Crystal	Method	Remark	Reaction threshold energy from thermochemistry at 0 K [eV]
dissociative electron capture by gaseous CCl₃I to give CCl₂I + Cl⁻	PBE0-D3(BJ)//ωB97X-D3(BJ)	not checked against measurements	-0.77
gas-phase dissociative electron attachment e⁻ + Si(O)HMe → Si(O)H⁻ + CH3	PBE0-D3(BJ)//ωB97X-D3(BJ)	not checked against measurements	1.61
gas-phase dissociative ionization e⁻ + AlCl2(OtBu) → AlCl2⁺ + OtBu + 2 e⁻	r2SCAN-D4//ωB97X-D3(BJ)	not checked against measurements	12.62
gas-phase dissociative electron attachment e⁻ + MoCp2Cl → MoCp2⁻ + Cl	ωB97M-V//ωB97X-D3(BJ)	not checked against measurements	3.04